First-principles data

## CoNiTe2 (P-3m1), +2% uniaxial strain along [0001]
SevenNet-l3i5 (machine-learned potential) results
atomic volume: 18.1 A^3/atom